First-principles data

KSmIn2Br6 (R3) | HSE (remark: 4f levels left out) | computed energy gap 4.0 eV
CrFe2Ru (P4/mmm) | HSE | computed energy gap 0.0 eV
TiSi (Cmcm) | HSE | computed energy gap 0.0 eV; vs experiment: TiSi (Pnma): band gap = 0 eV (metallic, no gap)
Pr2TmCuS5 (Cmc21) | r²SCAN (remark: 4f levels left out) | computed energy gap 0.5 eV
Al2O3 (R3m) | HSE | computed energy gap 6.0 eV; vs experiment: Al2O3 (phase not stated): band gap = 8.86 eV (perpendicular)
ordered Zr<sub>0.75</sub>Ti<sub>0.25</sub>S<sub>2</sub> (R-3m) | HSE | computed energy gap 1.3 eV
BaCa<sub>2</sub>MgPd (P4/mmm) | r²SCAN | computed energy gap 0.0 eV
Mn2ZrTe4 (C2/m) | HSE | computed energy gap 0.1 eV
Mg<sub>6</sub>CuSi (Amm2) | r²SCAN | computed energy gap 0.0 eV
La<sub>6</sub>CoSn<sub>2</sub>S<sub>14</sub> (P3) | HSE | computed energy gap 3.0 eV
YBi2NiO6 (R3) | HSE | computed energy gap 1.1 eV
ZrTaAu (P4/nmm) | r²SCAN | computed energy gap 0.0 eV
LiLa2RuO6 (P21/c) | HSE | computed energy gap 2.5 eV
FePt8Al2 (C2/m) | r²SCAN | computed energy gap 0.0 eV
CeAlGeO (P4/nmm) | HSE | computed energy gap 0.0 eV
Sr<sub>2</sub>GaRhO<sub>5</sub> (Cmc2<sub>1</sub>) | HSE | computed energy gap 3.0 eV
YCo<sub>2</sub>GaC (Cmcm) | HSE | computed energy gap 0.0 eV
CoF3 (C2/c) | HSE | computed energy gap 4.1 eV
NiRuRhIr (R3m) | HSE | computed energy gap 0.0 eV
Li3Cd2RuO6 (C2/m) | HSE | computed energy gap 2.5 eV
Ba<sub>2</sub>SrB<sub>6</sub>O<sub>12</sub> (R-3c) | r²SCAN | computed energy gap 5.4 eV
SrAs<sub>2</sub> (P2<sub>1</sub>/m) | HSE | computed energy gap 0.0 eV
HfGeTe<sub>3</sub> (Pnma) | HSE | computed energy gap 0.6 eV
Ba2NiRuSi2 (P-4m2) | HSE | computed energy gap 0.0 eV